Al(CH3)3 on a clean GaP(110) slab (associative (non-dissociative) adsorption at 0.80 nm⁻²) was studied in rev-vdW-DF2//r2SCAN+rVV10 (remark: the same calculation in r2SCAN+rVV10 missed its lab check; counts from the monomer, though the vapour can be largely dimers), where its E<sub>ads</sub> (negative for stable adsorption) equals -1.18 eV.

the gas-phase dissociation BH(NH2) → BH + NH2 was studied in PBE0-D3(BJ)//ωB97X-D3(BJ) (remark: not checked against measurements), where its D_0 equals 5.34 eV.